crystal	system	method	remark	result
gas-phase protolysis MgCp2 + HI → MgCpI + CpH	-	PW6B95-D3(BJ)//ωB97X-D3(BJ)	the same calculation in ωB97M-V missed its lab check on activation energies	activation enthalpy at 298 K (from separated reactants, singlet path) 25.5 kJ/mol
the gas-phase ligand exchange GeH4 + SiH2I2 → GeH3I + SiH3I	-	PBE0-D3(BJ)//ωB97X-D3(BJ)	not checked against measurements	activation enthalpy at 298 K (from separated reactants, singlet path) 158.9 kJ/mol
protolysis AlH(CH3)2 + (CH3)3CNH2 → AlH((CH3)3CNH)(CH3) + CH4 (gas phase)	-	r²SCAN-D4//ωB97X-D3(BJ)	the same calculation in ωB97M-V missed its lab check on activation energies	activation enthalpy at 298 K (from separated reactants, singlet path) -8.1 kJ/mol
protonolysis reaction HfF4(g) + HBr(g) → HfBrF3(g) + HF(g)	-	PW6B95-D3(BJ)//ωB97X-D3(BJ)	the same calculation in ωB97M-V missed its lab check on activation energies; the saddle lies below the separated products	activation enthalpy at 298 K (from separated reactants, singlet path) 14.8 kJ/mol
protonolysis reaction MoCl4(g) + HBr(g) → MoBrCl3(g) + HCl(g)	-	r²SCAN-D4//ωB97X-D3(BJ)	the same calculation in ωB97M-V missed its lab check on activation energies	activation enthalpy at 298 K (from separated reactants, triplet path) 48.9 kJ/mol
gas-phase silylation ScCp2Cl + Si2H6 → Sc(SiH3)Cp2 + SiH3Cl	-	r²SCAN-D4//ωB97X-D3(BJ)	not checked against measurements; the saddle lies below the separated products	activation enthalpy at 298 K (from separated reactants, singlet path) 95.7 kJ/mol
bimolecular gas-phase exchange SiH2(CH3)2 + AlH3 → SiH3CH3 + AlH2(CH3)	-	CCSD(T)//ωB97X-D3(BJ)	not checked against measurements	activation enthalpy at 298 K (from separated reactants, singlet path) 86.0 kJ/mol
gas-phase protolysis Ti(N(CH3)2)2Cl2 + CH3OH → Ti(N(CH3)2)2(CH3O)Cl + HCl	-	PW6B95-D3(BJ)//ωB97X-D3(BJ)	the same calculation in ωB97M-V missed its lab check on activation energies; the saddle lies below the separated products	activation enthalpy at 298 K (from separated reactants, singlet path) 16.6 kJ/mol
Nb(N(CH3)2)5 + H → Nb(CH3NCH2)(N(CH3)2)4 + H2 in the gas phase	-	PBE0-D3(BJ)//ωB97X-D3(BJ)	the same calculation in ωB97M-V missed its lab check on activation energies	activation enthalpy at 298 K (from separated reactants, doublet path) -5.5 kJ/mol
the gas-phase protolysis Ga(CH3)3 + HN(CH3)2 → Ga(N(CH3)2)(CH3)2 + CH4	-	PW6B95-D3(BJ)//ωB97X-D3(BJ)	the same calculation in ωB97M-V missed its lab check on activation energies	activation enthalpy at 298 K (from separated reactants, singlet path) 56.6 kJ/mol
the gas-phase ligand exchange SiF4 + SiCl4 → SiClF3 + SiCl3F	-	PW6B95-D3(BJ)//ωB97X-D3(BJ)	not checked against measurements	activation enthalpy at 298 K (from separated reactants, singlet path) 164.1 kJ/mol
vapor-phase oxidative addition (OA) step Co(CO)3 + CH3OH → CoH(CH3O)(CO)3	-	r²SCAN-D4//ωB97X-D3(BJ)	the same calculation in ωB97M-V missed its lab check on activation energies	activation enthalpy at 298 K (from separated reactants, doublet path) 63.2 kJ/mol
bimolecular gas-phase exchange WO(CH3)3Cl + Al(CH3)3 → WO(CH3)4 + Al(CH3)2Cl	-	PBE0-D3(BJ)//ωB97X-D3(BJ)	not checked against measurements; the saddle lies below the separated products	activation enthalpy at 298 K (from separated reactants, singlet path) -39.8 kJ/mol
protonolysis reaction TiI4(g) + CH3SH(g) → Ti(CH3S)I3(g) + HI(g)	-	r²SCAN-D4//ωB97X-D3(BJ)	the same calculation in ωB97M-V missed its lab check on activation energies	activation enthalpy at 298 K (from separated reactants, singlet path) 61.3 kJ/mol
the gas-phase protolysis Hf(N(CH3)2)4 + (CH3)3CNH2 → Hf((CH3)3CNH)(N(CH3)2)3 + HN(CH3)2	-	r²SCAN-D4//ωB97X-D3(BJ)	the same calculation in ωB97M-V missed its lab check on activation energies; the saddle lies below the separated products	activation enthalpy at 298 K (from separated reactants, singlet path) -3.1 kJ/mol
formation of IrH(Me-amd)(CH3)(CO)2 from Ir(Me-amd)(CO)2 and CH4 by gas-phase oxidative addition	Me-amd: N,N'-dimethylacetamidinate	r²SCAN-D4//ωB97X-D3(BJ)	the same calculation in ωB97M-V missed its lab check on activation energies	activation enthalpy at 298 K (from separated reactants, singlet path) 140.3 kJ/mol
the gas-phase oxidative addition Pt(CH3)2(cod) + GeH4 → PtH(GeH3)(CH3)2(cod)	cod: 1,5-cyclooctadiene	r²SCAN-D4//ωB97X-D3(BJ)	the same calculation in ωB97M-V missed its lab check on activation energies	activation enthalpy at 298 K (from separated reactants, singlet path) 58.1 kJ/mol
vapor-phase oxidative addition (OA) step Ru(CH2CHCH2)2 + H2O → RuH(CH2CHCH2)2(OH)	-	PW6B95-D3(BJ)//ωB97X-D3(BJ)	the same calculation in ωB97M-V missed its lab check on activation energies	activation enthalpy at 298 K (from separated reactants, singlet path) 38.0 kJ/mol
the gas-phase oxidative addition Ru(C6H6) + PH3 → RuH(C6H6)(PH2)	-	r²SCAN-D4//ωB97X-D3(BJ) (ωB97X-V for some structures)	the same calculation in ωB97M-V missed its lab check on activation energies	activation enthalpy at 298 K (from separated reactants, singlet path) -136.0 kJ/mol
gas-phase abstraction TiCpCl3 + SiCl3 → TiCpCl2 + SiCl4	-	PBE0-D3(BJ)//ωB97X-D3(BJ)	the same calculation in ωB97M-V missed its lab check on activation energies	activation enthalpy at 298 K (from separated reactants, doublet path) -22.5 kJ/mol
the gas-phase silylation Ni(CH2CHCH2)Cp + SiHCl3 → Ni(SiCl3)Cp + CH3CHCH2	-	r²SCAN-D4//ωB97X-D3(BJ)	not checked against measurements	activation enthalpy at 298 K (from separated reactants, triplet path) 78.1 kJ/mol
the gas-phase insertion Sn(CH3)4 + SiF2 → Sn(SiF2CH3)(CH3)3	-	CCSD(T)//ωB97X-D3(BJ)	the same calculation in ωB97M-V missed its lab check on activation energies; its basis overbinds saddles with such heavy atoms, so the barrier is probably too low	activation enthalpy at 298 K (from separated reactants, singlet path) 79.3 kJ/mol
gas-phase protolysis Ru(Me-amd)2(CO)2 + CH3OH → Ru(Me-amd)(CH3O)(CO)2 + HMe-amd	HMe-amd: N,N'-dimethylacetamidine, Me-amd: N,N'-dimethylacetamidinate	ωB97M-V//ωB97X-D3(BJ)	this method missed its lab check on activation energies; the saddle lies below the separated products	activation enthalpy at 298 K (from separated reactants, singlet path) 29.5 kJ/mol
the gas-phase abstraction SnCl4 + SiCl3 → SnCl3 + SiCl4	-	PBE0-D3(BJ)//ωB97X-D3(BJ)	the same calculation in ωB97M-V missed its lab check on activation energies	activation enthalpy at 298 K (from separated reactants, doublet path) -4.4 kJ/mol
gas-phase abstraction Ti(N(CH3)2)2Cl2 + CH3 → Ti(N(CH3)2)2Cl + CH3Cl	-	ωB97M-V//ωB97X-D3(BJ)	this method missed its lab check on activation energies	activation enthalpy at 298 K (from separated reactants, doublet path) 84.5 kJ/mol
protonolysis reaction SiH3Br(g) + H2(g) → SiH4(g) + HBr(g)	-	CCSD(T)//ωB97X-D3(BJ)	the same calculation in ωB97M-V missed its lab check on activation energies; its basis overbinds saddles with such heavy atoms, so the barrier is probably too low	activation enthalpy at 298 K (from separated reactants, singlet path) 229.8 kJ/mol
bimolecular gas-phase exchange SnH3(CH3) + AlH3 → SnH4 + AlH2(CH3)	-	PW6B95-D3(BJ)//ωB97X-D3(BJ)	not checked against measurements	activation enthalpy at 298 K (from separated reactants, singlet path) 32.5 kJ/mol
gas-phase protolysis Sc(Me-amd)Cp2 + N2H4 → Sc(NH2NH)Cp2 + HMe-amd	HMe-amd: N,N'-dimethylacetamidine, Me-amd: N,N'-dimethylacetamidinate	PBE0-D3(BJ)//ωB97X-D3(BJ)	the same calculation in ωB97M-V missed its lab check on activation energies; the saddle lies below the separated products	activation enthalpy at 298 K (from separated reactants, singlet path) -19.7 kJ/mol
the gas-phase abstraction Ta(CH3)3Cl2 + NH2 → Ta(CH2)(CH3)2Cl2 + NH3	-	PW6B95-D3(BJ)//ωB97X-D3(BJ)	the same calculation in ωB97M-V missed its lab check on activation energies	activation enthalpy at 298 K (from separated reactants, doublet path) 16.3 kJ/mol
gas-phase protonolysis Si(CH3)2(N(CH3)2)(OCH3) + CH3OH → Si(CH3)(N(CH3)2)(OCH3)2 + CH4	-	PBE0-D3(BJ)//ωB97X-D3(BJ)	the same calculation in ωB97M-V missed its lab check on activation energies	activation enthalpy at 298 K (from separated reactants, singlet path) 160.5 kJ/mol
gas-phase oxygen transfer Rh(hfac)(CO) + N2O → RhO(hfac)(CO) + N2	hfac: hexafluoroacetylacetonate	PBE0-D3(BJ)//ωB97X-D3(BJ)	the same calculation in ωB97M-V missed its lab check on activation energies; a far lower saddle may exist	activation enthalpy at 298 K (from separated reactants, triplet path) 110.0 kJ/mol
formation of IrH(Me-amd)(OH)(CO)2 from Ir(Me-amd)(CO)2 and H2O by gas-phase oxidative addition	Me-amd: N,N'-dimethylacetamidinate	ωB97M-V//ωB97X-D3(BJ)	this method missed its lab check on activation energies	activation enthalpy at 298 K (from separated reactants, singlet path) 154.0 kJ/mol